{"compound": "Ga2BaGeS6", "space_group": "No. 1", "method": "DFT (r2SCAN)", "rms displacement u_rms of Ge along [100] at T = 298 K [angstrom]": 0.094, "u_rms(Ge) along b at 298 K [angstrom]": 0.097, "rms displacement of Ge along c at 298 K [angstrom]": 0.103, "rms displacement u_rms of S along [100] at T = 298 K [angstrom]": 0.113, "u_rms(S) along b at 298 K [angstrom]": 0.110, "rms displacement of S along c at 298 K [angstrom]": 0.110}
{"compound": "Ba(BrO3)2·H2O", "space_group": "No. 15", "system": "p-type transport", "method": "HSE06 + SOC", "remark": "The holes are so heavy that they may hop rather than move in bands, which the calculation assumes", "Seebeck coefficient S at T = 300 K and doping concentration 1e+18 cm⁻³ [μV K⁻¹]": 760, "Seebeck coefficient S at T = 300 K and doping concentration 1e+19 cm⁻³ [μV K⁻¹]": 561, "Seebeck coefficient S at T = 300 K and doping concentration 1e+20 cm⁻³ [μV K⁻¹]": 363, "Seebeck coefficient S at T = 300 K and doping concentration 1e+21 cm⁻³ [μV K⁻¹]": 165}
{"compound": "Sc3Co", "space_group": "Cmcm", "method": "r2SCAN + SOC", "anisotropy constant K [MJ/m³]": 0.049, "magnetic anisotropy ΔE [meV per magnetic atom]": 0.025}
{"compound": "TaN/c-BN (110) contact", "method": "DFT (r2SCAN)", "interfacial energy per unit area (γ_int) [J/m^2]": 3.23}
{"compound": "Ba6RhPtAg", "space_group": "P-31c", "method": "DFT (r2SCAN)", "EFG Vzz (Pt) [×10²¹ V/m²]": -4.01, "quadrupole asymmetry parameter for platinum": 0.00}
{"compound": "C20H22F6S2Sb", "space_group": "No. 2", "method": "hybrid DFT (HSE06)", "calculated smallest direct gap [eV]": 1.28}
{"compound": "Ti6Li2O13", "space_group": "No. 12", "system": "O self-interstitial (O_i)", "method": "r2SCAN with HSE06 band edges", "classical CC-diagram barrier to nonradiative electron trapping by a defect of charge +1 [eV]": 0.22}
{"compound": "2D heterostructure GaSe/GeBi2Te4", "method": "r2SCAN+rVV10", "interfacial dipole step ΔV [eV]": -0.027}
{"compound": "Ir3CrTi4", "space_group": "No. 123", "method": "r2SCAN + SOC", "orbital magnetic moment of chromium with spins along c [Bohr magnetons]": 0.003, "m_orb(Cr) for M ∥ a [Bohr magnetons]": 0.006}
{"compound": "K3Fe2O4", "space_group": "Fdd2", "method": "r2SCAN+U", "rms displacement u_rms of O along [100] at T = 298 K [angstrom]": 0.105, "u_rms(O) along b at 298 K [angstrom]": 0.106, "rms displacement of O along c at 298 K [angstrom]": 0.109}
{"compound": "Hf6FeGe2", "space_group": "P-62m", "method": "r2SCAN + SOC", "orbital magnetic moment of iron with spins along c [Bohr magnetons]": 0.044}
{"compound": "Al7Fe5Sc", "space_group": "No. 44", "method": "r2SCAN + SOC", "anisotropy constant K [MJ/m³]": 0.53, "magnetic anisotropy ΔE [meV per magnetic atom]": 0.12, "anisotropy field Ba [T]": 2.0, "magnetic hardness parameter κ": 1.24, "upper limit of the energy product [kJ/m³]": 85}
{"compound": "Re2Cs5N6", "space_group": "No. 15", "method": "r2SCAN+rVV10", "net spin moment [μ_B/atom]": 0.00}
{"compound": "ordered Mg0.5Zn0.5S", "space_group": "No. 8", "method": "DFT (r2SCAN)", "rms displacement u_rms of Mg along [100] at T = 298 K [angstrom]": 0.109, "u_rms(Mg) along b at 298 K [angstrom]": 0.109, "rms displacement of Mg along c at 298 K [angstrom]": 0.109, "rms displacement u_rms of Zn along [100] at T = 298 K [angstrom]": 0.107, "u_rms(Zn) along b at 298 K [angstrom]": 0.109, "rms displacement of Zn along c at 298 K [angstrom]": 0.110}
{"compound": "AuAgSe", "space_group": "No. 63", "system": "gold-197 Mössbauer spectra", "method": "DFT (r2SCAN)", "ΔEQ(Au) [mm/s]": -4.16, "EFG Vzz (Au) [×10²¹ V/m²]": -38.4, "quadrupole asymmetry parameter for gold": 0.34}
{"compound": "Si2N2O", "space_group": "Cmc21", "system": "C migration by the vacancy mechanism, orthorhombic, on N's site, paired with a vacancy of N, charge 0", "method": "DFT (r2SCAN)", "remark": "Of the many placings with an O atom on a site of N, only 15 close ones were among the starts; Another path has a saddle only 0.10 eV above this one's top, with an r2SCAN gap of just 0.7 eV; Another path has a saddle only 0.19 eV above this one's top, with an r2SCAN gap of just 0.2 eV", "migration energy along [0 0 1] [eV]": 5.52, "upper limit of the migration energy within the (1 0 0) plane [eV]": 5.62, "upper bound on the 3D migration barrier [eV]": 7.83}